| compound | symmetry | system | functional | remark | result |
|---|---|---|---|---|---|
| Si₅C₄Ge | Imm2 | -2.25% biaxial strain in (001), no Poisson relaxation | DFT-PBEsol | - | electronic DOS in a window of about ±0.2 eV centered on the Fermi energy 0.100 states/eV per atom; E_strain 17.81 meV per atom; average of the two in-plane principal stresses (tension taken as positive) -10.48 GPa |
| BaSnO2Se | P4/mmm | on the lattice of BaSnO2S | DFT-PBEsol | doubtful | electronic DOS in a window of about ±0.2 eV centered on the Fermi energy 0.097 states/eV per atom |